Simulation summary

According to LAK + Landauer transport, Mo at the Σ5 symmetric tilt GB in bcc W with boundary plane (310) and tilt axis [001] (substituting for W, 6.3 solute atoms per nm²) (remark: the same calculation in r2SCAN missed its lab check on pure metals' clean boundaries; may not be converged) has a specific resistance added to the clean boundary's of -0.080 fΩ m², a specific resistance of 1.21 fΩ m², a mean electron reflection probability of 48.0 % and a Landauer conductance per area of 0.3982 ×10¹⁵ S/m². At the LDA + Landauer transport level, NiAl (CsCl-type) Σ7(321)[-111] STGB with Co substituted for Al (1.09 solute atoms per nm²) (remark: the same calculation in r2SCAN missed its lab check on pure metals' clean boundaries; what a magnetic solute adds depends strongly on the functional; may not be converged) shows a specific resistance added to the clean boundary's of 0.055 fΩ m², a specific resistance of 0.749 fΩ m², a mean electron reflection probability of 44.0 % and a Landauer conductance per area of 0.5876 ×10¹⁵ S/m².